According to r2SCAN's bands fitted to HSE06's (with spin-orbit coupling), Tl3AlSi2Te6 (P-31c) (temperature: 600, bands: hse06, carriers: electrons, doping: 19) has a HSE06+SOC band gap of the bands used of 1.06 eV.
At the r2SCAN's bands fitted to HSE06's (with spin-orbit coupling) level, PbSnGe$_{2}$Te$_{4}$ (R3m) (temperature: 600, bands: hse06, carriers: holes, doping: 19) shows a HSE06+SOC band gap of the bands used of 0.45 eV.
According to r2SCAN's bands fitted to HSE06's (with spin-orbit coupling), Au$_{3}$NbTe$_{4}$ (P$\bar{4}$3m) (temperature: 900, bands: hse06, carriers: electrons, doping: 19) has a HSE06+SOC band gap of the bands used of 1.46 eV.
At the r2SCAN's bands fitted to HSE06's (with spin-orbit coupling) level, beta-iron tetraphosphide (C2/c) shows a HSE06+SOC band gap of the bands used of 1.72 eV.
According to r2SCAN's bands fitted to HSE06's (with spin-orbit coupling), half-Heusler TiNiGe (temperature: 300, bands: hse06, carriers: holes, doping: 19) has a HSE06+SOC band gap of the bands used of 0.85 eV.
At the r2SCAN's bands fitted to HSE06's (with spin-orbit coupling) level, Tl$_{2}$CaS$_{2}$ (R$\bar{3}$m) (temperature: 900, bands: hse06, carriers: holes, doping: 19) shows a HSE06+SOC band gap of the bands used of 1.57 eV.
According to r2SCAN's bands fitted to HSE06's (with spin-orbit coupling), GaAl$_{2}$Sb$_{3}$ (Cc) has a HSE06+SOC band gap of the bands used of 1.35 eV.
At the r2SCAN's bands fitted to HSE06's (with spin-orbit coupling) level, Bi$_{2}$SnTe$_{4}$ (R$\bar{3}$m) (temperature: 600, bands: hse06, carriers: holes, doping: 19) shows a HSE06+SOC band gap of the bands used of 0.10 eV.
According to r2SCAN's bands fitted to HSE06's (with spin-orbit coupling), LuAu$_{3}$O$_{6}$ (C2/m) (temperature: 900, bands: hse06, carriers: electrons, doping: 19) has a HSE06+SOC band gap of the bands used of 2.52 eV.
According to r2SCAN's bands fitted to HSE06's (with spin-orbit coupling), chalcopyrite silver indium ditelluride has a HSE06+SOC band gap of the bands used of 0.78 eV.
At the r2SCAN's bands fitted to HSE06's (with spin-orbit coupling) level, CdIn$_{6}$As$_{4}$Se$_{4}$ (F$\bar{4}$3m) (temperature: 600, bands: hse06, carriers: holes, doping: 19) shows a HSE06+SOC band gap of the bands used of 0.62 eV.
According to r2SCAN's bands fitted to HSE06's (with spin-orbit coupling), LaY3Rh3PtSbTe3 (R3m) has a HSE06+SOC band gap of the bands used of 0.71 eV.
According to r2SCAN's bands fitted to HSE06's (with spin-orbit coupling), Zn$_{3}$TeS$_{2}$ (Cc) has a HSE06+SOC band gap of the bands used of 2.47 eV.
At the r2SCAN's bands fitted to HSE06's (with spin-orbit coupling) level, AlSbTe (Pnma) (temperature: 600, bands: hse06, carriers: electrons, doping: 19) shows a HSE06+SOC band gap of the bands used of 1.35 eV.
At the r2SCAN's bands fitted to HSE06's (with spin-orbit coupling) level, indium sesquiselenide (In$_{2}$Se$_{3}$) (R3m) (temperature: 600, bands: hse06, carriers: holes, doping: 19) shows a HSE06+SOC band gap of the bands used of 1.29 eV.
According to r2SCAN's bands fitted to HSE06's (with spin-orbit coupling), Sn3Te2Se (Pnma) (temperature: 900, bands: hse06, carriers: holes, doping: 19) has a HSE06+SOC band gap of the bands used of 0.39 eV.